Simulation summary

hybrid DFT (HSE06) gives the (100) facet of Rh2O3(II) (14.5 Å film) an electron affinity χ of 3.36 eV.